Compound, Space group, Case, Functional, Remark, Result
Rh_i in amorphous InGaZnO4, -, "total charge +3, E_F halfway between the band edges, sample mean over cells with the metal at each cell's lowest-energy site", r2SCAN+rVV10 on r2SCAN geometries, not checked against measurements; a learned potential made the glass, solution energy (against bulk Rh) -0.53 eV; solution energy (against a free Rh atom) -6.32 eV
Gd substituting for Hf at the 180° domain wall on (100) in ferroelectric orthorhombic (Pca2_1) Hf0.5Zr0.5O2, -, "with the tetragonal pattern reversed and the polar layers in register, cations ordered in planes that alternate along c, charge -1, defect at (0, 0, 0) of the non-polar parent's cell, one defect per 51 Å² of wall, wall moving with oxygen crossing the cation plane", r2SCAN on r2SCAN+rVV10 geometries, not checked against measurements, barrier for the same area of wall without the defect 0.105 eV
"amorphous mixed oxide of indium, gallium and zinc in the atomic proportions 3:1:2", -, "In atom (with a share of the trapped electrons; neighbours O at 2.13, 2.17, 2.39 and 2.42 Å; nearest metal Zn at 2.63 Å; 2.0 Å from the defect) at an O vacancy (charge 0; the missing O was bonded to 3 In and 1 Zn; nearest metals Zn at 1.5 Å, In at 2.0 Å, In at 2.4 Å, In at 2.7 Å and In at 3.4 Å)", LAK ΔSCF on r2SCAN geometries, not checked against measurements; a learned potential made the glass; includes a lasting rearrangement of the glass, core-level In 3d binding-energy shift (relative to its element's mean in the defect-free film) -0.44 eV
3C-SiC, F-43m, "Zr on C's site, charge +2, Zr relaxed off the site, like an interstitial beside a vacancy", DFT-r2SCAN, -, on-site force constant of Zr (softest direction) 25.3 eV/Å²; on-site force constant of Zr (intermediate direction) 37.3 eV/Å²; on-site force constant of Zr (stiffest direction) 37.3 eV/Å²
clean m-HfO2(-111), -, "one impact of a neutral 5 eV F atom, incident along the normal, aimed at a point 0.1 Å from the highest Hf atom, on a line that passes 1.69 Å from O at the top and 0.10 Å from Hf 0.9 Å below the top, slab at 0 K, at the moment of the greatest force on the projectile", r2SCAN molecular dynamics, "the total energy wasn't well conserved; one trajectory, not a mean", kinetic energy of the projectile 0.37 eV
reaction Ru(acac)2(CO)2* + H* → Ru(acac)(CO)2* + Hacac* on Ru(0001), -, "Hacac: acetylacetone (enol), acac: acetylacetonate", r2SCAN+rVV10//rev-vdW-DF2, "the same calculation in rev-vdW-DF2 missed its lab check; a lower path, on which other bonds change too, may exist; only an estimate, as no saddle converged", activation barrier from the separately adsorbed reactants 1.30 eV
interstitial hydrogen in amorphous indium zinc oxide (In:Zn = 1:1), -, "Fermi level at the conduction band edge, relative to ½H2", HSE06 (relaxed in HSE06), "a learned potential made the glass; not checked against measurements; some of its traps are shallow in r2SCAN, and may ionise in a larger cell", "standard deviation over sites of the formation energy (charge -1) 0.54 eV; standard deviation over sites of the formation energy (charge -1, counting only the hydride at -1) 0.35 eV"
InGaZnO4 in a low-density amorphous state at 4.75 g/cm³, -, "In atom (neighbours O at 2.08, 2.08, 2.13, 2.15 and 2.52 Å; nearest metal Ga at 3.14 Å; 2.33 Å from the defect) at an O vacancy (charge +1; the missing O was bonded to 2 In and 1 Ga; nearest metals Ga at 1.7 Å, In at 2.3 Å, In at 2.3 Å, Ga at 3.3 Å and Zn at 3.3 Å)", DFT-r2SCAN, a learned potential made the glass; this form is never the stable one in HSE06, net s spin on the atom (in its PAW sphere) 0.012 electrons; net p spin on the atom (in its PAW sphere) 0.003 electrons; net d spin on the atom (in its PAW sphere) 0.001 electrons
Ti(N(CH3)2)Cl adsorbed on Al-terminated Al3Ti(110), -, -, rev-vdW-DF2, the program warned about an electronic state, shortest bond from adsorbate Ti to surface Ti 2.62 Å; shortest bond from adsorbate Ti to surface Al 2.81 Å; shortest bond from adsorbate N to surface Al 2.01 Å; shortest bond from adsorbate Cl to surface Al 2.60 Å; Ti-N bond length within the adsorbate 2.08 Å; C-N bond length within the adsorbate 1.48 Å
gas-phase reaction BMe2(OH) → BMe2 + OH, -, -, a collision-limit estimate on CCSD(T)//PBE0-D3(BJ), not checked against measurements, log10 of an upper bound on the high-pressure rate constant in s⁻¹ (200 °C) -50.0; log10 of an upper bound on the high-pressure rate constant in s⁻¹ (300 °C) -38.0; log10 of an upper bound on the high-pressure rate constant in s⁻¹ (400 °C) -29.6
a Si dangling bond (backed by two O and one Si) near the interface of SiO2 on Si0.75Ge0.25(110) strained to Si, -, "1.4 Å into the amorphous SiO2 from interface 1, total charge 0, reaction: Si• + HCl → Si-Cl + H", RPBE, one path at one site in one model; not checked against measurements, energy of the initial state relative to the neutral dangling bond alone and HCl in the gas 1.29 eV; energy of the transition state relative to the neutral dangling bond alone and HCl in the gas 1.78 eV; energy of the final state relative to the neutral dangling bond alone and HCl in the gas 1.43 eV; reaction energy from separated reactants to separated products 1.11 eV
gaseous TaF5(CO)⁻, -, "doublet, anion of: carbonylpentafluorotantalum", ωB97X-D3(BJ), -, zero-point energy 0.477 eV; lowest harmonic wavenumber 74 cm-1; highest harmonic wavenumber 2008 cm-1
Cu, "Fm-3m, No. 225", "cleavage fracture along a (110) sheet of H_i defects, 2.77 H atoms/nm² (1 per 4 primitive surface cells), charge-neutral supercell, cleaved between atomic layers 1.26 Å apart", DFT-r2SCAN, not checked against measurements, relaxed work of separation (both faces together) 3.37 J/m²
gaseous CF3CH=CHF, -, "name: (E)-1,3,3,3-tetrafluoropropene", binary-encounter-Bethe (BEB) theory on Hartree-Fock orbitals with an ωB97M-V threshold, not checked against measurements, total electron-impact ionization cross section at 100 eV 8.61 Å²; total electron-impact ionization cross section at 200 eV 7.87 Å²; total electron-impact ionization cross section at 500 eV 5.18 Å²; total electron-impact ionization cross section at 1000 eV 3.29 Å²
the aqueous cleavage of the Si-O bond of Si(OH)3-OGa(OH)2(H2O) (a cluster model of a silicate of Ga) by OH⁻, -, "3 further explicit waters, etchant at 1 mol/L, associative path", B3LYP-D4/C-PCM, "this method missed its lab check; the metal has fewer neighbors than in many solids, so may react far more easily than its film; the metal may hold too few waters; forms with a further bridge, which can be much lower, were left out", Gibbs energy rise at 25 °C (between the two points that set ωB97M-V's barrier) 113.9 kJ/mol
gas-phase ion-pair formation e⁻ + Ga(acac)2 → Ga(acac)⁺ + acac⁻ + e⁻, -, acac: acetylacetonato, B2GP-PLYP-D3(BJ)//ωB97X-D3(BJ), not checked against measurements, thermochemical threshold energy at 0 K 7.11 eV
gaseous BBr2N(CH3)2, -, -, ωB97X-D3(BJ), -, dipole moment 3.42 D
β-Si3N4, P63/m, "As on N's site, 6h N site, charge +2, As relaxed off the site, like an interstitial beside a vacancy, no free-carrier scattering, 1e20 defects/cm³", HSE06 (partly with r2SCAN force constants) + T-matrix and Boltzmann transport, the same calculation in r2SCAN missed its lab check on dopants that give free carriers; the defect's scattering is probably a little low; this method makes the pure crystal's conductivity far too high, mean phonon-defect scattering rate from the force-constant change alone (2 THz) 3.4 ns⁻¹; mean phonon-defect scattering rate from the force-constant change alone (3 THz) 43 ns⁻¹; mean phonon-defect scattering rate from the force-constant change alone (4 THz) 170 ns⁻¹; mean phonon-defect scattering rate from the force-constant change alone (6 THz) 190 ns⁻¹; mean phonon-defect scattering rate from the force-constant change alone (8 THz) 170 ns⁻¹; mean phonon-defect scattering rate from the force-constant change alone (12 THz) 200 ns⁻¹
O vacancy in amorphous In–Ga–Zn–O with a cation ratio In:Ga:Zn of 4:2:3, -, -, HSE06 + transition-state theory with r2SCAN prefactors, a learned potential made the glass; not checked against measurements, "standard deviation over samples of the activation energy of the defect's diffusivity (charge +2, 100 to 400 °C) 0.22 eV"
Si monovacancy near the interface between SiO2 and Si(111), -, "0.9 Å into the Si from interface 1, at a site bonded to 1 O + 3 Si", DFT-HSE06, one site in one model, "net spin moment (charge state 0) 0.00 μB; shortest distance across the vacancy, O-Si (charge state 0) 1.71 Å"
"Si0.5Ge0.5(100)-(2×1) surface, each dimer atom capped by one H", -, "etch step (*Si)2GeF2 + HF(g) → (*Si)GeF3 + *SiH (HF breaking the Ge-Si back bond; once the site has reacted with 1 HF), initial bond lengths at one Ge site: Ge–F 1.74 and 1.76 Å, Ge–Si 2.39 and 2.39 Å, cell area 1.22 nm²", transition-state theory on HSE06-D3(BJ)//r2SCAN+rVV10, r2SCAN+rVV10 missed its lab check on barriers; one random arrangement of the alloy, "log10 of the rate of crossing the barrier in s⁻¹ (from the gas at 1 Torr, per free site, 25 °C) -24.3; log10 of the rate of crossing the barrier in s⁻¹ (from the gas at 1 Torr, per free site, 250 °C) -12.6; log10 of the rate of crossing the barrier in s⁻¹ (from the gas at 1 Torr, per free site, 600 °C) -6.2; log10 of the rate constant of crossing the barrier in s⁻¹ (from the adsorbed state, 25 °C) -20.4; log10 of the rate constant of crossing the barrier in s⁻¹ (from the adsorbed state, 250 °C) -6.2; log10 of the rate constant of crossing the barrier in s⁻¹ (from the adsorbed state, 600 °C) 1.3"
gaseous Zn(NCO)⁻, -, "singlet, anion of: (isocyanato)zinc", ωB97X-D3(BJ), -, harmonic wavenumber (mode 1 of 6 in ascending order) 42 cm-1; harmonic wavenumber (mode 2 of 6 in ascending order) 234 cm-1; harmonic wavenumber (mode 3 of 6 in ascending order) 663 cm-1; harmonic wavenumber (mode 4 of 6 in ascending order) 672 cm-1; harmonic wavenumber (mode 5 of 6 in ascending order) 1336 cm-1; harmonic wavenumber (mode 6 of 6 in ascending order) 2251 cm-1
dissociation of adsorbed cyclo[CH2CH2CH2CH2CH2CH2CH2CH2] into cyclo[CH2CH2CH2CH2CH2CH2CH2CH]* and H* on Rh(211), -, -, optB88-vdW//rev-vdW-DF2, the same calculation in rev-vdW-DF2 missed its lab check, activation barrier from the adsorbed reactant 0.57 eV; energy of the transition state relative to the gas-phase reactant -0.52 eV
"monoclinic HfO2(010) slab contacted on both sides by TiN(001), with a surplus of 3.7 O atoms nm⁻²", -, "Al on Hf's site (3.3 Å into the monoclinic HfO2(010) from the electrode's outer plane; nearest its centre are Al at 0.0 Å, O at 1.8 Å and O at 1.8 Å) in a stack", PBEsol on r2SCAN geometries, atoms' shifts narrowly missed their lab check; one small model of the interface, "initial-state O 1s binding-energy shift caused by the defect (one atom 1.8 Å from the defect's centre, the lower in value of 2 sorts there) -0.26 eV; initial-state O 1s binding-energy shift caused by the defect (one atom 1.8 Å from the defect's centre, the higher in value of 2 sorts there) -0.18 eV; initial-state O 1s binding-energy shift caused by the defect (one atom 1.9 Å from the defect's centre, the lower in value of 2 sorts there) -0.09 eV; initial-state O 1s binding-energy shift caused by the defect (one atom 1.9 Å from the defect's centre, the higher in value of 2 sorts there) 0.10 eV; initial-state O 1s binding-energy shift caused by the defect (one atom 2.0 Å from the defect's centre) 0.03 eV; initial-state O 1s binding-energy shift caused by the defect (one atom 2.9 Å from the defect's centre) -0.40 eV"